Computed values

[r²SCAN on r²SCAN+rVV10 geometries] a-SiO2 (4.1 OH/nm²), C atom (in a molecule with no bond to the surface; bonded to 3 H and Ga; C-Ga 1.96 Å) of intact adsorbed GaMe3, coverage 0.69 per nm² (remark: one small patch, and a learned potential made the glass; the surface is metastable, as it has a lower form): Bader charge of C (ground state) = -0.45 e, Bader charge of C (with the core hole, counting its charge) = -1.25 e, adsorbate's gain of Bader electrons with the core hole (which overstates the charge transfer) = 0.07
[r²SCAN on r²SCAN+rVV10 geometries] hydroxylated m-HfO2(-111) with terminal and bridging OH coverages of 2.3 and 2.3 nm⁻², C atom (bonded to 2 O, and to O and Hf of the surface) of intact adsorbed CO2, coverage 0.76 per nm² (remark: at best metastable, as a reacted form is lower; less sure, as electrons probably drifted into a level that the hole pulls down): Bader charge of C (with the core hole, counting its charge) = 0.94 e, adsorbate's gain of Bader electrons with the core hole (which overstates the charge transfer) = 0.81
[r²SCAN on r²SCAN+rVV10 geometries] α-Al2O3 (0001) (hydroxylated, bridging OH: 15.3 nm⁻²), C atom (in C13H17HfO; bonded to 3 C) of the adsorbed product of the step O-H* + Hf(MeCp)2Me(OMe) → O-Hf(MeCp)2(OMe)* + CH4, coverage 0.73 per nm² (remark: the product may have lower forms): Bader charge of C (ground state) = -0.12 e, Bader charge of C (with the core hole, counting its charge) = -1.21 e, adsorbate's gain of Bader electrons with the core hole (which overstates the charge transfer) = 0.13
[r²SCAN on r²SCAN+rVV10 geometries] 0.5 ML O(3-fold hollow)/Mo(110)-(2×1), C atom (in C9H17HfN2; bonded to 3 H and N; one of 4 alike) of reacted HfCp(NMe2)3 (split into C9H17HfN2 (on Mo and O) and C2H6N (on Mo)), coverage 0.89 per nm² (remark: other products may be lower): Bader charge of C (ground state) = 0.29 e, Bader charge of C (with the core hole, counting its charge) = -0.81 e, adsorbate's gain of Bader electrons with the core hole (which overstates the charge transfer) = 0.47, range of the initial-state C 1s shifts over the like atoms (highest less lowest) = 0.25 eV